Simulation summary

Q: What does DFT-HSE06 give for orthorhombic Ta<sub>3</sub>Mo<sub>13</sub> intermetallic (space group Amm2)?
A: The density of states within about 0.4 eV of the Fermi level is 0.396 states/eV per atom.

Task: estimate the DFT-r2SCAN result for tetragonal LaCu<sub>2</sub>Zn<sub>2</sub> intermetallic (space group I4/mmm).
Answer: density of states within about 0.4 eV of the Fermi level 0.623 states/eV per atom